Computed values

When Li7O2N [P63/mmc] is calculated with r2SCAN, the E_f is -1.3 eV per atom.
When KNa2LiBe2F8 [#147] is calculated with r2SCAN, the E_f is -3.3 eV per atom.
We ran r²SCAN+rVV10 on NiBi2 [#11] and found that its E_f is 0.0 eV per atom.
We ran r²SCAN+U on Fe5O4(BO3)2 [#1] and found that its E_f is -1.9 eV per atom.
When K2NiPdF6 [#123] is calculated with r²SCAN+U, the E_f is -2.4 eV per atom.
When V2O5 [#80] is calculated with r2SCAN, the E_f is -2.4 eV per atom. Experiment gives V2O5 (Pmmn) a formation enthalpy of -1552 kJ/mol (298 K).
We ran r²SCAN+U on CaNiO3 [#62] (spin polarisation off) and found that its E_f is -1.7 eV per atom.
We ran r2SCAN on BPO4 [P-43n] and found that its E_f is -2.5 eV per atom.
We ran r2SCAN on BeGa2S4 [I-4] and found that its E_f is -0.9 eV per atom.
We ran r²SCAN+U on NiMnWO6 [P42nm] and found that its E_f is -1.9 eV per atom.
When FeAl3O6 [#7] is calculated with r²SCAN+U, the E_f is -2.9 eV per atom.
When GaIrSe2 [#26] (spin polarisation off) is calculated with r²SCAN+rVV10, the E_f is -0.4 eV per atom.
We ran r2SCAN on La4Ag6O4Se5 [I4/mmm] and found that its E_f is -1.9 eV per atom.
When SrPbHf2O6 [#44] is calculated with r²SCAN+rVV10, the E_f is -3.3 eV per atom.
When 4H-SnS2 [#186] is calculated with r²SCAN+rVV10, the E_f is -0.5 eV per atom. As measured, SnS2 (P-3m1) has a formation enthalpy of -154 kJ/mol (298 K).
We ran r2SCAN on double perovskite Ca2AlNbO6 and found that its E_f is -3.3 eV per atom.